Calculated properties

formula, space group, system, functional, average DOS within approximately ±0.4 eV of the Fermi level [states/eV per atom]
Sr3ZnN, "R-3m, #166", "point defect Ni_Zn, 1 of 7 replaced", HSEsol, 0.537